First-principles data

At the DD-RSH-CAM level, Mn on Al's site in AlSb (F-43m) (remark: this method missed its lab check) shows a highest stable charge of 0.00 e and a lowest stable charge of -1 e. According to r²SCAN with HSE06 band edges, calcium substituting for aluminum in AlAs (remark: this method missed its lab check) has a highest stable charge of 1 e and a lowest stable charge of -1 e. According to DD-RSH-CAM, cadmium substituting for silicon in 3C-SiC has a highest stable charge of 1 e and a lowest stable charge of -2 e. According to DD-RSH-CAM, interstitial F in GeSi3 (P-4m2) (an ordered alloy) (remark: a lower state may be missing; this method missed its lab check) has a highest stable charge of 1 e and a lowest stable charge of -1 e. At the DFT-HSE06 level, carbon at an interstitial site in ferroelectric orthorhombic HfO2 (remark: a lower state may be missing; this method missed its lab check) shows a highest stable charge of 4 e and a lowest stable charge of -2 e. At the DFT-HSE06 level, boron substituting for oxygen in anatase TiO2 shows a highest stable charge of 5 e and a lowest stable charge of 0.00 e. At the r²SCAN with HSE06 band edges level, copper substituting for gallium in GaAs (remark: a further charge may be stable; this method missed its lab check) shows a highest stable charge of 0.00 e and a lowest stable charge of -2 e. At the DFT-HSE06 level, Cu on Hf's site in HfZrO4 (P21) (an ordered alloy) (remark: a further charge may be stable; the carriers may be the host's own; a charge may not be stable; this method missed its lab check) shows a highest stable charge of 3 e. According to r²SCAN with HSE06 band edges, Pb on In's site in InAl7N8 (Cm) (an ordered alloy) (remark: this method missed its lab check) has a highest stable charge of 1 e and a lowest stable charge of -1 e. At the DFT-HSE06 level, phosphorus substituting for oxygen in zircon-type HfSiO4 (remark: a further charge may be stable; not checked against measurements) shows a highest stable charge of 5 e and a lowest stable charge of -1 e. At the DD-RSH-CAM level, arsenic substituting for sulfur in 3R-MoS2 (substitutional site 3a, coordination number 3 with Mo ligands, mean bond length at the site 2.40 Å) (remark: this method missed its lab check) shows a highest stable charge of 0.00 e and a lowest stable charge of -1 e. At the r²SCAN with HSE06 band edges level, beryllium substituting for lead in orthorhombic perovskite PbZrO3 (Pbam) (4g Wyckoff position, first coordination shell of 4 oxygen atoms at an average distance of 2.50 Å) (remark: a charge may not be stable; a lower state may be missing; a further charge may be stable) shows a highest stable charge of 0.00 e and a lowest stable charge of -2 e. At the r²SCAN with HSE06 band edges level, tantalum substituting for aluminum in CuAu-ordered GaAlAs2 (alloy with ordered site occupancies) shows a highest stable charge of 2 e and a lowest stable charge of 0.00 e. According to DD-RSH-CAM, interstitial Cr in ZrO2 (P42/nmc) (remark: a lower state may be missing; a further charge may be stable; this method missed its lab check) has a highest stable charge of 5 e and a lowest stable charge of 0.00 e. According to DFT-HSE06, Sr on Si's site in diamond cubic Si (Fd-3m) has a highest stable charge of 1 e. At the DD-RSH-CAM level, N on O's site in YAG (Y3Al5O12) (Ia-3d) (remark: a further charge may be stable; the carriers may be the host's own; a charge may not be stable; this method missed its lab check) shows a highest stable charge of 5 e. According to DFT-HSE06, carbon substituting for oxygen in rhombohedral YOF (R-3m) (remark: a further charge may be stable) has a highest stable charge of 6 e and a lowest stable charge of -2 e. According to DFT-HSE06, silver at an interstitial site in bixbyite In2O3 (remark: a lower state may be missing; a charge may not be stable; the carriers may be the host's own; this method missed its lab check) has a highest stable charge of 3 e. According to DFT-HSE06, tungsten at an interstitial site in AlN (remark: a lower state may be missing; the guest may have taken a host atom's site; a further charge may be stable; this method missed its lab check) has a highest stable charge of 5 e. According to DD-RSH-CAM, palladium substituting for zinc in ZnO (remark: a further charge may be stable) has a highest stable charge of 1 e and a lowest stable charge of -1 e. According to DFT-HSE06, titanium at an interstitial site in CaF2 (Fm-3m) (remark: a lower state may be missing; the guest may have taken a host atom's site; a further charge may be stable; this method missed its lab check) has a highest stable charge of 4 e. According to DFT-HSE06, nitrogen substituting for selenium in 3R-InSe (substitutional site 3a, coordination number 3 with In ligands, mean bond length at the site 2.65 Å) (remark: not checked against measurements) has a highest stable charge of 0.00 e and a lowest stable charge of -1 e. According to DD-RSH-CAM, Sb on Te's site in α-GeTe (R3m) (remark: this method missed its lab check) has a highest stable charge of 0.00 e and a lowest stable charge of -1 e. At the DFT-HSE06 level, Ca on W's site in 2H-WS2 (P63/mmc) shows a highest stable charge of 0.00 e and a lowest stable charge of -2 e.